Computed values

MnRhSr2O6 (P-3m1)
functional: r2SCAN
highest spin moment of any atom: 2.730 μB

ordered Mg0.5Zn0.5Se (R-3m), uniaxial [0001] strain of -1%
functional: PBE
unit-cell parameter a: 3.859 Å
c lattice constant: 18.65 Å
crystal density: 5.127 g/cm^3
mean nearest-neighbour (NN) spacing: 2.703 Å
distance from selenium to the closest atom in its first coordination shell: 2.689 Å
maximum first-shell bond length around selenium: 2.745 Å

Sc2AlN3 (P-3m1), +1.6% uniaxial strain along [0001], other dimensions held
functional: PBEsol
strain energy per atom: 3.739 meV per atom
longitudinal stress in uniaxial tension (+) or compression (−): 7.576 GPa

La2BeSb2Te (P-6m2), at 3 GPa
functional: r²SCAN+SOC
theoretical electronic band gap: 0.51 eV

VSn4S9Se (P3m1), +1.2% biaxial strain in the (0001) plane
functional: PBE+D3(BJ)
magnetic moment: 0.07 μ_B/atom

Zn4CdMgO6 (P2/m), (001) in-plane biaxial strain of -0.8%
functional: r2SCAN
unit-cell parameter a: 5.315 Å
unit cell dimension b: 3.044 Å
c lattice constant: 7.565 Å
crystal density: 6.706 g/cm^3
mean nearest-neighbour (NN) spacing: 2.130 Å
distance from magnesium to the closest atom in its first coordination shell: 2.143 Å

ordered Ba0.75Sr0.25Te (Pm-3m)
functional: r2SCAN
remark: without LO-TO splitting
highest Γ-point phonon frequency: 109 cm⁻¹

ordered Mg0.25Cd0.25Zn0.5Te (Cm), (001) in-plane biaxial strain of -0.75%
functional: LDA
strain energy per atom: 0.763 meV per atom
mean in-plane stress σ∥ (positive = tensile): -0.515 GPa